DFT results

formula  space group  case  functional  result
1T-TiTe2  P-3m1  Sc substituting for Ti, 1 in 9  vdW-DF-cx  density of states within about 0.4 eV of the Fermi level 0.441 states/eV per atom
MgZrN2(110)  I41/amd  4.7 Å thin film  mTASK  ionization potential 2.78 eV
CaPdPtGe2  I-4m2  Au substitutional on Pd, 1 out of 5  r2SCAN+rVV10  substitution energy 0.91 eV
Ta5WCN5  Pm  S substitutional on N (site 1 of 5), 1 out of 10  r2SCAN meta-GGA  substitution energy 3.09 eV
AuInBi  P3m1  Sn substitutional on In (site 1 of 3), 1 out of 12  HSE06 hybrid DFT  density of states within about 0.4 eV of the Fermi level 0.343 states/eV per atom
HfS2  R-3m  -  optB88-vdW  hole mass (harmonic mean over directions) 0.734 m_e
CaCuO2(110)  Cmmm  18.9 Å thin film  r2SCAN+D3(BJ)-ATM  work function 5.81 eV
MgPtAl5  P4/mmm  Ga substituting for Al (11-fold site), 1 in 20  HSE06 hybrid DFT  density of states within about 0.4 eV of the Fermi level 0.281 states/eV per atom